Computed values

formula, system, functional, remark, result
dissociative ionization of gaseous FeOCl2 into FeCl2 + O⁺ + 2 e⁻ by electron impact, -, PBE0-D3(BJ)//ωB97X-D3(BJ), not checked against measurements; the double hybrid and the other functionals disagree, thermodynamic threshold (T = 0 K) 15.94 eV
clean InAs (110), "reaction Ga(CH3)3(g) → Ga(CH3)2* + CH3* (dissociative adsorption; Ga(CH3)2 goes to the As atom and CH3 to the In atom) at two bonded surface atoms (bare In and bare As), lateral cell area of 1.57 nm²", RPBE//r²SCAN+rVV10, r2SCAN+rVV10 missed its lab check on barriers, "activation barrier relative to the adsorbed state 0.34 eV; apparent barrier referenced to separated reactants 0.47 eV; barrier for the reverse reaction 0.39 eV; E_a,overall (largest energy increase from any state to a later one) 0.47 eV"
"the aqueous conversion of [Co(C2H5O7P2)(H2O)4]⁻ (octahedral, quartet, ligand bound by 2 phosphoryl O, protonated at alcohol O and phosphoryl O) to [Co(C2H5O7P2)(H2O)3]⁻ (trigonal bipyramidal, quartet, ligand bound by 2 phosphoryl O, protonated at alcohol O and phosphoryl O)", "balanced by liquid water; ligand, in any protonation state: 1-hydroxyethane-1,1-diphosphonate", ωB97M-V/SMD//B3LYP-D4 with no outer waters, not checked against measurements, standard Gibbs free energy change at 25 °C 9.9 kJ mol⁻¹
a-Si3N4 slab terminated by NH2 (4.3 nm⁻²) and NH (4.3 nm⁻²), "reaction [C6H4S]H* + RuO4 → [C6H4S]ORuO2(OH)* at a full inhibitor layer of benzenethiol (bound by PhSH + NH2* → C6H5S* + NH3; 3.4 per nm²), slab cell with a surface area of 1.16 nm²", r²SCAN+rVV10, one patch of a glass that a learned potential made; the slab has a lower form, Bader charge on the reacting C atom in the transition state 0.05 e; Bader charge on the reacting H atom in the transition state 0.23 e